First-principles data

trigonal Sn5C7Si4 (space group P3m1) was studied in PBE (remark: doubtful: it includes the strain energy of another functional's geometry), where its ΔEf equals 0.88 eV/atom.
Within LDA, GaAl3As4 (space group Pmm2) (remark: doubtful: it includes the strain energy of another functional's geometry) is found to have a ΔEf of -0.15 eV/atom.